{"formula": "Al4NiCuCo2Ru4", "sg": "C2/m", "xc": "PBE", "enthalpy of formation [eV per atom]": -0.31}
{"formula": "CdZn4S5", "sg": "R3m", "xc": "LDA", "directional harmonic mean hole mass ⟨1/mh*⟩⁻¹ [mₑ]": 0.517}
{"formula": "AgBa2Sb", "sg": "Fm-3m", "xc": "PBEsol", "volume [A^3/atom]": 34.2}
{"formula": "In3GaSe3S", "case": "Pb substituting for In (next to 1 In, 1 S and 2 Se) in a sheet, 8.33% Pb", "xc": "r2SCAN", "work function Φ [eV]": 5.00}
{"formula": "ZrP2(010) surface", "sg": "Pnma", "case": "film thickness 7.0 Å", "xc": "PBEsol", "mean nearest-neighbor separation [Å]": 2.434, "film thickness (nucleus to nucleus) [Å]": 5.492, "minimum nearest-neighbour distance [Å]": 2.270}
{"formula": "ZnMg3Se4", "sg": "R-3m", "case": "neutral Mg_Zn, 32 atoms per supercell", "xc": "HSE06@PBE", "theoretical largest gap near EF [eV]": 1.762, "theoretical electronic gap between occupied and empty levels [eV]": 1.762}
{"formula": "diamond cubic Si", "sg": "Fd-3m", "xc": "GW (G0W0 from PBEsol)", "theoretical E_gap [eV]": 1.07, "experiment": "band gap 1.12 eV (adamantine, 300 K)"}
{"formula": "Ge3C(11-20) surface", "sg": "R3m", "case": "film thickness 3.7 Å", "xc": "PBE", "IP [eV]": 4.57}
{"formula": "ZnMgO2", "sg": "R-3m", "xc": "rigid-ion Morse (force field)", "volume [A^3/atom]": 9.3}
{"formula": "NaRbClI(110) surface", "sg": "P4mm", "case": "film thickness 6.5 Å", "xc": "PBE", "electron affinity χ [eV]": 1.86}
{"formula": "ZnS", "sg": "R3m", "case": "Ag substituting for Zn (site 3 of 4), 1 in 16", "xc": "PBEsol", "substitution energy E_sub [eV]": 2.28}
{"formula": "InGa5As6", "sg": "P3m1", "case": "neutral In_Ga (site 3 of 5), 36-atom supercell, elemental reference states", "xc": "r2SCAN", "remark": "doubtful", "energy of formation [eV]": 0.23}
{"formula": "rock-salt SnAs", "sg": "Fm-3m", "xc": "SevenNet-0 (machine-learned potential)", "enthalpy of formation [eV per atom]": -0.09}
{"formula": "Mn3Co3Fe2", "sg": "Pmmm", "xc": "MEAM (force field)", "volume [A^3/atom]": 11.6}
{"formula": "MoWN2", "sg": "P3m1", "xc": "LDA", "D(E) averaged from about 0.4 eV below to about 0.4 eV above EF [states/eV per atom]": 0.373}
{"formula": "GaInPAs", "sg": "R3m", "case": "Si_P, on 1 of 7 sublattice sites", "xc": "PBEsol+D3(BJ)", "remark": "doubtful: it includes the strain energy of another functional's geometry", "substitution energy E_sub [eV]": 1.73}